Computed values

When Ta2TiCo9 (P-3m1) is calculated with SevenNet-l3i5 (machine-learned potential), the shear modulus (Hill average) is 71.29 GPa, the Young's modulus (Hill average) is 192.2 GPa, the elastic constant C11 is 320.5 GPa, the elastic constant C12 is 161.6 GPa, the elastic constant C13 is 147.8 GPa and the elastic constant C33 is 337.6 GPa.
When cubic ZrO2 (Fm-3m) is calculated with rigid-ion Morse (force field), the shear modulus (Hill average) is 161.8 GPa, the Young's modulus (Hill average) is 412.1 GPa, the energy relative to the P21/c structure is 12.64 meV/atom, the Poisson's ratio (Hill average) is 0.273, the longitudinal speed of sound in a polycrystal is 9.151 km/s and the transverse speed of sound in a polycrystal is 5.111 km/s. Experimentally, ZrO2 (Fm-3m) has a Young's modulus of 200 GPa (cubic, ceramic, 293 K) and a Poisson's ratio of 0.32 (cubic). Experimentally, ZrO2 (monoclinic, P21/c) has a shear modulus of 97 GPa (polycrystal, extrapolated to zero porosity). Experimentally, ZrO2 (phase not stated) has a longitudinal speed of sound of 7020 m/s (ceramic, sample density 5.70 g/cm3) and a transverse speed of sound of 3660 m/s (ceramic, sample density 5.70 g/cm3).
We ran PET-OMat-S (machine-learned potential) on VC (Fm-3m) (on the lattice of TaC) and found that its shear modulus (Hill average) is 85.53 GPa, its Young's modulus (Hill average) is 205.9 GPa, its elastic constant C11 is 171.2 GPa, its elastic constant C12 is 88.25 GPa, its elastic constant C44 is 138.3 GPa and its Poisson's ratio (Hill average) is 0.204. Experimentally, unstrained VC (B1, Fm-3m) has a Young's modulus of 434 GPa. Experimentally, unstrained VC (cubic, Fm-3m) has a Poisson's ratio of 0.22.
When Hf2Nb2TiC5 (I4mm) is calculated with PET-OMat-S (machine-learned potential), the shear modulus (Hill average) is 177.8 GPa, the Young's modulus (Hill average) is 432.2 GPa, the elastic constant C11 is 486.8 GPa, the elastic constant C12 is 162.7 GPa, the elastic constant C13 is 110.7 GPa and the elastic constant C33 is 534.9 GPa.